Calculated properties

- a-InGaZnO4 (low density, 5.24 g/cc), Ga atom (with a share of the trapped electrons; neighbours O at 1.87, 1.89 and 1.92 Å; nearest metal Zn at 2.46 Å; 3.07 Å from the defect) at interstitial H (charge -1; as a hydroxyl; nearest metals Zn at 2.7 Å, In at 2.7 Å, Ga at 3.0 Å, Ga at 3.1 Å and In at 3.2 Å): HSE06 ΔSCF on r2SCAN geometries (remark: not checked against measurements; a learned potential made the glass; metals trap two of the electrons, and in HSE06 such forms are almost never as stable as charge +1; includes a lasting rearrangement of the glass; without the cell's charged background, about 0.2 eV higher per unit of positive charge) XPS chemical shift ΔE_b of the Ga 2p level relative to its mean in the defect-free film -0.27 eV